Computed values

r2SCAN predicts that Ra2GdOsO6 (Fm-3m) has a n(O 2p) per atom summed over filled states of 5.1 and a centre of gravity of the occupied O 2p states with respect to the top of the valence band of -3.37 eV.
r2SCAN predicts that Cu$_2$C$_5$NH$_4$SBr (Pc) has a n(N 2p) per atom summed over filled states of 3.2, a centre of gravity of the occupied N 2p states with respect to the top of the valence band of -5.75 eV, a n(H 1s) per atom summed over filled states of 0.6, a centre of gravity of the occupied H 1s states with respect to the top of the valence band of -7.25 eV, a n(Cu 3d) per atom summed over filled states of 9.8 and a centre of gravity of the occupied Cu 3d states with respect to the top of the valence band of -1.65 eV.
r2SCAN gives K$_2$Dy$_4$Cu$_4$S$_9$ (C2/m) a n(K 3p) per atom summed over filled states of 6.0, a centre of gravity of the occupied K 3p states with respect to the top of the valence band of -13.81 eV, a n(Dy 5d) per atom summed over filled states of 1.9, a n(Cu 3d) per atom summed over filled states of 9.7, a centre of gravity of the occupied Cu 3d states with respect to the top of the valence band of -1.93 eV and a n(S 3p) per atom summed over filled states of 4.9.
r2SCAN gives TmCuW$_2$O$_8$ (P2/c) a n(O 2p) per atom summed over filled states of 4.9 and a centre of gravity of the occupied O 2p states with respect to the top of the valence band of -5.17 eV.
r2SCAN+rVV10 gives C$_{12}$H$_{24}$Cl$_2$CuMn$_2$N$_4$O$_8$ (P$\bar{1}$) a n(Mn 3d) per atom summed over filled states of 5.2, a centre of gravity of the occupied Mn 3d states with respect to the top of the valence band of -2.15 eV, a n(C 2p) per atom summed over filled states of 2.5, a centre of gravity of the occupied C 2p states with respect to the top of the valence band of -6.70 eV, a n(O 2p) per atom summed over filled states of 4.7 and a centre of gravity of the occupied O 2p states with respect to the top of the valence band of -4.96 eV.
r2SCAN gives AuSc$_4$Se$_2$S (P2/m) a n(S 3p) per atom summed over filled states of 4.8 and a S 3p-band center vs. E$_F$ (occupied states) of -5.22 eV.
r2SCAN predicts that Re$_3$As$_7$ (Im$\bar{3}$m) has a n(Re 5d) per atom summed over filled states of 5.9, a Re 5d-band center vs. E$_F$ (occupied states) of -3.91 eV, a n(As 4s) per atom summed over filled states of 1.7, an As 4s-band center vs. E$_F$ (occupied states) of -12.22 eV, a n(As 4p) per atom summed over filled states of 3.3 and an As 4p-band center vs. E$_F$ (occupied states) of -4.90 eV.
r2SCAN+rVV10 gives Tl$_2$(OH)Br (P2$_1$/m) a n(H 1s) per atom summed over filled states of 0.3, a centre of gravity of the occupied H 1s states with respect to the top of the valence band of -5.50 eV, a n(Br 4p) per atom summed over filled states of 5.4 and a centre of gravity of the occupied Br 4p states with respect to the top of the valence band of -1.86 eV.
r2SCAN gives Zr$_2$WIn (P4/mmm) a n(In 5p) per atom summed over filled states of 2.4 and an In 5p-band center vs. E$_F$ (occupied states) of -2.39 eV.
r2SCAN predicts that scandium monoselenide (P6$_3$/mmc) has a n(Sc 3d) per atom summed over filled states of 2.0, a Sc 3d-band center vs. E$_F$ (occupied states) of -3.20 eV, a n(Se 4p) per atom summed over filled states of 4.7 and a Se 4p-band center vs. E$_F$ (occupied states) of -5.23 eV.
r2SCAN gives W2CoPt (I4/mmm) a n(W 5d) per atom summed over filled states of 5.0, a W 5d-band center vs. E$_F$ (occupied states) of -3.23 eV, a n(Co 3d) per atom summed over filled states of 7.8, a Co 3d-band center vs. E$_F$ (occupied states) of -2.32 eV, a n(Pt 5d) per atom summed over filled states of 8.8 and a Pt 5d-band center vs. E$_F$ (occupied states) of -4.71 eV.
r2SCAN predicts that Rh$_7$SnBi$_2$Te$_2$ (C2/m) has a n(Rh 4d) per atom summed over filled states of 8.4, a Rh 4d-band center vs. E$_F$ (occupied states) of -2.36 eV, a n(Sn 5s) per atom summed over filled states of 1.3, a Sn 5s-band center vs. E$_F$ (occupied states) of -8.26 eV, a n(Sn 5p) per atom summed over filled states of 2.5 and a Sn 5p-band center vs. E$_F$ (occupied states) of -4.19 eV.
r2SCAN+U predicts that CeUVO$_6$ (P$\bar{3}$1c) has a n(Ce 5d) per atom summed over filled states of 1.0, a centre of gravity of the occupied Ce 5d states with respect to the top of the valence band of -5.00 eV, a n(Ce 4f) per atom summed over filled states of 1.2, a centre of gravity of the occupied Ce 4f states with respect to the top of the valence band of -0.27 eV, a n(U 6d) per atom summed over filled states of 1.7 and a centre of gravity of the occupied U 6d states with respect to the top of the valence band of -5.68 eV.
r2SCAN predicts that Ni$_3$IrGa$_4$ (I4/mmm) has a n(Ni 3d) per atom summed over filled states of 8.9, a Ni 3d-band center vs. E$_F$ (occupied states) of -2.25 eV, a n(Ir 5d) per atom summed over filled states of 8.1, an Ir 5d-band center vs. E$_F$ (occupied states) of -3.54 eV, a n(Ga 4s) per atom summed over filled states of 1.0 and a Ga 4s-band center vs. E$_F$ (occupied states) of -8.15 eV.
r2SCAN+U predicts that KLaPuBr6 (P-31c) has a n(K 3p) per atom summed over filled states of 6.0, a centre of gravity of the occupied K 3p states with respect to the top of the valence band of -15.61 eV, a n(La 5d) per atom summed over filled states of 1.5, a n(La 4f) per atom summed over filled states of 0.2, a centre of gravity of the occupied La 4f states with respect to the top of the valence band of -4.01 eV and a n(Pu 6d) per atom summed over filled states of 1.2.
r2SCAN+rVV10 predicts that Na$_3$Tl$_3$SnCl$_8$ (R$\bar{3}$m) has a n(Cl 3p) per atom summed over filled states of 5.6 and a centre of gravity of the occupied Cl 3p states with respect to the top of the valence band of -2.47 eV.
r2SCAN predicts that Sc$_2$TiNi$_2$ (P4/mbm) has a n(Sc 3d) per atom summed over filled states of 1.8, a Sc 3d-band center vs. E$_F$ (occupied states) of -1.68 eV, a n(Ti 3d) per atom summed over filled states of 3.0, a Ti 3d-band center vs. E$_F$ (occupied states) of -1.63 eV, a n(Ni 3d) per atom summed over filled states of 8.8 and a Ni 3d-band center vs. E$_F$ (occupied states) of -2.34 eV.
r2SCAN gives Sr$_2$AlSi$_2$ (C2/m) a n(Al 3p) per atom summed over filled states of 2.6, an Al 3p-band center vs. E$_F$ (occupied states) of -2.75 eV, a n(Si 3p) per atom summed over filled states of 3.5 and a Si 3p-band center vs. E$_F$ (occupied states) of -2.58 eV.
r2SCAN predicts that Ba3Co4Ge4 (I-43m) has a n(Ge 4p) per atom summed over filled states of 3.5 and a Ge 4p-band center vs. E$_F$ (occupied states) of -2.35 eV.
r2SCAN gives ZrTi$_2$Fe$_9$ (R$\bar{3}$m) a n(Zr 4d) per atom summed over filled states of 3.1, a Zr 4d-band center vs. E$_F$ (occupied states) of -2.47 eV, a n(Ti 3d) per atom summed over filled states of 2.9, a Ti 3d-band center vs. E$_F$ (occupied states) of -1.93 eV, a n(Fe 3d) per atom summed over filled states of 6.8 and a Fe 3d-band center vs. E$_F$ (occupied states) of -2.55 eV.
r2SCAN predicts that Ti3NiPd3 (C2/m) has a n(Ti 3d) per atom summed over filled states of 2.8, a Ti 3d-band center vs. E$_F$ (occupied states) of -1.99 eV, a n(Ni 3d) per atom summed over filled states of 8.8, a Ni 3d-band center vs. E$_F$ (occupied states) of -2.25 eV, a n(Pd 4d) per atom summed over filled states of 9.2 and a Pd 4d-band center vs. E$_F$ (occupied states) of -3.83 eV.
r2SCAN+rVV10 predicts that CdZnTeSe (R3m) has a n(Te 5p) per atom summed over filled states of 5.1, a centre of gravity of the occupied Te 5p states with respect to the top of the valence band of -2.20 eV, a n(Se 4p) per atom summed over filled states of 5.2 and a centre of gravity of the occupied Se 4p states with respect to the top of the valence band of -2.49 eV.
r2SCAN gives La$_3$Ru$_2$Cu (P4/mmm) a n(Cu 3d) per atom summed over filled states of 9.7 and a Cu 3d-band center vs. E$_F$ (occupied states) of -3.07 eV.
r2SCAN predicts that Li$_7$CrN$_4$ (P4$_2$/nmc) has a n(Cr 3d) per atom summed over filled states of 4.3, a centre of gravity of the occupied Cr 3d states with respect to the top of the valence band of -4.65 eV, a n(N 2p) per atom summed over filled states of 4.6 and a centre of gravity of the occupied N 2p states with respect to the top of the valence band of -3.93 eV.
r2SCAN+rVV10 predicts that C$_{14}$H$_{10}$MnN$_6$Ni (C2/m) has a n(Mn 3d) per atom summed over filled states of 5.2, a centre of gravity of the occupied Mn 3d states with respect to the top of the valence band of -2.05 eV, a n(Ni 3d) per atom summed over filled states of 8.6, a centre of gravity of the occupied Ni 3d states with respect to the top of the valence band of -2.82 eV, a n(C 2p) per atom summed over filled states of 2.6 and a centre of gravity of the occupied C 2p states with respect to the top of the valence band of -5.58 eV.
r2SCAN+rVV10 gives BiPCl (C2/m) a n(Bi 6s) per atom summed over filled states of 1.9, a centre of gravity of the occupied Bi 6s states with respect to the top of the valence band of -10.60 eV, a n(Bi 6p) per atom summed over filled states of 2.3, a n(P 3p) per atom summed over filled states of 3.6, a n(Cl 3p) per atom summed over filled states of 5.5 and a centre of gravity of the occupied Cl 3p states with respect to the top of the valence band of -3.44 eV.
r2SCAN+rVV10 gives Ba$_8$Te$_4$Se$_3$S (R$\bar{3}$m) a n(Se 4p) per atom summed over filled states of 5.5, a centre of gravity of the occupied Se 4p states with respect to the top of the valence band of -1.29 eV, a n(S 3p) per atom summed over filled states of 5.5 and a centre of gravity of the occupied S 3p states with respect to the top of the valence band of -1.36 eV.
r2SCAN predicts that Ti$_2$Pd$_4$Cu$_3$ (C2/m) has a n(Ti 3d) per atom summed over filled states of 2.8, a Ti 3d-band center vs. E$_F$ (occupied states) of -2.32 eV, a n(Pd 4d) per atom summed over filled states of 9.3, a Pd 4d-band center vs. E$_F$ (occupied states) of -3.56 eV, a n(Cu 3d) per atom summed over filled states of 9.7 and a Cu 3d-band center vs. E$_F$ (occupied states) of -2.86 eV.
r2SCAN predicts that Ba$_2$Ag$_3$In$_6$ (P$\bar{6}$2m) has a n(In 5p) per atom summed over filled states of 2.3 and an In 5p-band center vs. E$_F$ (occupied states) of -2.47 eV.
r2SCAN+U predicts that Ba$_2$ScUO$_6$ (Fm$\bar{3}$m) has a n(Ba 5p) per atom summed over filled states of 5.9, a centre of gravity of the occupied Ba 5p states with respect to the top of the valence band of -12.15 eV, a n(Sc 3d) per atom summed over filled states of 1.2, a centre of gravity of the occupied Sc 3d states with respect to the top of the valence band of -3.47 eV, a n(U 6d) per atom summed over filled states of 1.6 and a centre of gravity of the occupied U 6d states with respect to the top of the valence band of -3.88 eV.
r2SCAN+rVV10 predicts that C$_{26}$H$_{10}$F$_2$N$_4$S$_2$ (P$\bar{1}$) has a n(S 3p) per atom summed over filled states of 3.8, a centre of gravity of the occupied S 3p states with respect to the top of the valence band of -3.69 eV, a n(F 2p) per atom summed over filled states of 5.2 and a centre of gravity of the occupied F 2p states with respect to the top of the valence band of -6.85 eV.
r2SCAN predicts that Sc$_3$Au$_4$Ga$_2$ (C2/m) has a n(Sc 3d) per atom summed over filled states of 1.8, a Sc 3d-band center vs. E$_F$ (occupied states) of -2.35 eV, a n(Au 5d) per atom summed over filled states of 9.5, an Au 5d-band center vs. E$_F$ (occupied states) of -5.23 eV, a n(Ga 4s) per atom summed over filled states of 1.3 and a Ga 4s-band center vs. E$_F$ (occupied states) of -6.96 eV.